Computed values

We ran ωB97M-V//PBE0-D3(BJ) on the gas-phase reaction Sc(NEtMe)3 + NH3 → Sc(NH2)(NEtMe)2 + HNEtMe (remark: not checked against measurements) and found that its reaction enthalpy ΔHr at T = 298 K is -1.0 kJ/mol, its reaction Gibbs energy, ΔrG, at T = 298 K and p = 1 bar is -14 kJ/mol, its reaction Gibbs energy, ΔrG, at T = 500 K and p = 1 bar is -24 kJ/mol and its reaction Gibbs energy, ΔrG, at T = 700 K and p = 1 bar is -35 kJ/mol.
When substitutional Y on the Hf site with a paired O vacancy at the 180° domain boundary on the (010) plane in polar Pca2₁ HfO2 (with the tetragonal pattern reversed and the polar layers in register, which is locally Pbca, charge +1, defect at (0, 0, 0) and (0.25, -0.25, 0.25) of the non-polar parent's cell, 3-fold O site, one defect per 53 Å² of wall, wall moving with oxygen staying in its cation tetrahedron) is calculated with r2SCAN+rVV10 (remark: not checked against measurements), the pristine-wall migration barrier for the same area of wall is 2.124 eV.
We ran r2SCAN on C2/m β-Ga2O3 with 2.78% H-for-O substitution (1.6×10²¹ dopants per cm³) (charge-neutral periodic doping, site bonded to 3 gallium atoms (1 tetrahedral), cell fixed to the undoped r2SCAN lattice, dopant site symmetry m, no spin-orbit interaction) (remark: not checked against measurements; another form is close in energy, and other methods may prefer it) and found that its free-electron count per dopant is 1.
When silicon dioxide (SiO2) in P3121, #152 (alpha-quartz, compressed in the [10-10] direction with the remaining stresses relaxed to zero) is calculated with HSE06 on r2SCAN geometries (remark: not checked against measurements), the estimated ideal compressive strength σc (stress at the r2SCAN peak strain) is 26.3 GPa.